DFT results

| crystal | symmetry | system | functional | remark | result |
|---|---|---|---|---|---|
| Zr2ZnIn | Fmmm | - | DFT-PBEsol | - | electronic density of states near the Fermi level (within about 0.4 eV) 0.748 states/eV per atom |
| Zn20Fe2Ti | No. 227 | - | DFT-PBEsol | - | bulk modulus K 116 GPa |
| Al4Ta2Sc | No. 139 | W dopant on a Sc site (W_Sc), 1 in 4 | r²SCAN-L | - | electronic density of states near the Fermi level (within about 0.4 eV) 0.449 states/eV per atom |
| MgHg4Te5 | Cm | Bi substituting for Te (site 5 of 5), 1 in 15 | AM05 | - | computed E_gap (HOMO-LUMO) 0.000 eV |
| Ga2InN2As | No. 156 | (11-20) slab, 7.1 Å film | vdW-DF3-opt1 | doubtful: it includes the strain energy of another functional's geometry | surface energy 0.75 J m-2 |
| TaLaBa2O6 | No. 12 | Rb dopant on a Ba site (Rb_Ba), 25% Rb | DFT-HSE06 | - | computed widest DOS gap near the Fermi level E_F 3.857 eV; computed E_gap (HOMO-LUMO) 1.178 eV; total spin moment per cell 1 μ_B; max. atomic spin moment m_s 0.704 μ_B |
| SnRuMn2 | No. 216 | (110) slab, 4.3 Å film | PET-OMat-S (machine-learned potential) | - | surface energy 1.35 J m-2 |
| Al4N3P | No. 156 | neutral vacant Al site (Va_Al) (site 3 of 4), 32-atom cell | DFT-PBEsol | - | electronic density of states near the Fermi level (within about 0.4 eV) 0.182 states/eV per atom |
| SrMg2Pd | Cmcm | neutral Sr vacancy, 32-atom cell, from the pure elements | DFT-PBEsol | - | E_f 2.20 eV |
| Hf4In2ScN7 | No. 12 | Al dopant on an In site (Al_In), 1 in 4 | DFT-PBEsol | - | electronic density of states near the Fermi level (within about 0.4 eV) 0.170 states/eV per atom |
| Zn2CuNiPt2Ti2 | No. 115 | neutral vacant Zn site (Va_Zn), 32-atom cell | DFT-PBEsol | - | electronic density of states near the Fermi level (within about 0.4 eV) 0.737 states/eV per atom |
| PdAg2F4 | No. 14 | (010) slab, 4.4 Å film | DFT-PBEsol | - | conduction band minimum below the vacuum level 5.24 eV |
| Ta2ZrHfSi2 | - | slab model of the (100) surface, about 8 Å thick | HISS | - | electronic density of states near the Fermi level (within about 0.2 eV) 0.621 states/eV per atom |
| In6Ga2PtO8 | Fm-3m | - | SevenNet-l3i5 (machine-learned potential) | - | shear modulus (VRH average) 34.28 GPa; VRH Young's modulus 93.57 GPa; single-crystal elastic constant C11 191.5 GPa; single-crystal elastic constant C12 77.38 GPa; single-crystal elastic constant C44 24.06 GPa; Poisson's ratio (Voigt–Reuss–Hill average) 0.365 |
| LuPtAl | Pnma | neutral C interstitial, 24-atom cell | HSE03 | - | electronic density of states near the Fermi level (within about 0.4 eV) 0.375 states/eV per atom |
| NbLaBa2O6 | No. 12 | Ga dopant on a Nb site (Ga_Nb), 1 in 4 | SOGGA | - | total spin moment per cell 2.001 μ_B; max. atomic spin moment m_s 0.225 μ_B |
| MgTi2Nb | P4/mmm | (110) surface, 9.3 Å film | DFT-r2SCAN | - | electronic density of states near the Fermi level (within about 0.2 eV) 1.347 states/eV per atom |
| VGdO4 | - | slab model of the (100) surface, about 7 Å thick | DFT-r2SCAN | - | ionisation energy 7.58 eV |
| Ga4Sr3 | No. 71 | (010) slab, 11.8 Å film | GAM | - | electronic density of states near the Fermi level (within about 0.2 eV) 0.814 states/eV per atom |
| AgFeS2 | I-42d | Pb substituting for Ag, 1 in 16 | TM | doubtful: it includes the strain energy of another functional's geometry | energy of substitution -0.35 eV |
| CsNaC2 | Pbcm | N substituting for C (5-fold site), 1 in 16 | DFT (LDA) | doubtful | total spin moment per cell 0.000 μ_B; max. atomic spin moment m_s 0.000 μ_B |
| NiAs-type ScTe | No. 194 | - | OFR2 | - | electronic density of states near the Fermi level (within about 0.4 eV) 0.794 states/eV per atom |
| YInSe3 | P21/m | (100) surface, 7.0 Å film | DFT-HSE06 | - | computed min. direct gap 2.790 eV |
| Al3InP4 | No. 115 | Sn dopant on an In site (Sn_In), 1 in 4 | LAK | doubtful | total spin moment per cell 0.456 μ_B; max. atomic spin moment m_s 0.083 μ_B |